Crystal & Symmetry & Method & Result \\
\hline
Sc$_4$NiIn$_{12}$ & #229 & r²SCAN & λ$_{dip}$ (reflectance) 390 nm; reflectance at the local minimum of the reflection spectrum 56 % \\
W$_8$Ru & #139 & r²SCAN & average imaginary part of the interband relative permittivity (800–2500 nm) 53 \\
La$_2$Rh$_2$Ag & #71 & r²SCAN & first-neighbor distance r(Rh–Ag) 2.79 Å; first-neighbor distance r(La–Rh) 2.88 Å \\
Sc$_6$As$_2$P$_3$S & #12 & r²SCAN & shear modulus of elasticity 69.8 GPa; elastic modulus 170 GPa; Poisson's ratio (μ) 0.22; density 3.93 g/cm3; bulk modulus under hydrostatic loading 99.5 GPa; universal elastic anisotropy index 0.27 \\
CaNi(CO3)2 & R-3 & r²SCAN+U & conduction-band effective mass 5.00 m_0 \\
La$_3$AgGa$_3$Ge$_2$ & #189 & r²SCAN & V$_{zz}$(La) 6.37 ×10²¹ V/m²; EFG asymmetry (La) 0.31; unsigned quadrupole coupling constant (QCC) of La 31.7 MHz; maximum lanthanum nuclear quadrupole resonance (NQR) frequency 6.73 MHz; V$_{zz}$(Ag) -4.88 ×10²¹ V/m²; EFG asymmetry (Ag) 0.00 \\
MgTaFe$_4$ & #216 & r²SCAN & λ$_{dip}$ (reflectance) 420 nm; reflectance at the local minimum of the reflection spectrum 50 % \\
TlUCl$_5$ & #15 & HSE & theoretical band gap 3.33 eV \\